Simulation summary

Compound; Space group; Theory; Result
Y2PdPtGa4Al8; I4/mmm; MGGAC; N(E) within ~0.4 eV of EF 0.207 states/eV per atom
PbAgCs₂Br₃Cl₃; Fmm2, orthorhombic; r²SCAN; "N(E) within ~0.4 eV of EF 0.158 states/eV per atom; maximum zone-centre phonon frequency ω_max of the modelled cell 215.1 cm⁻¹"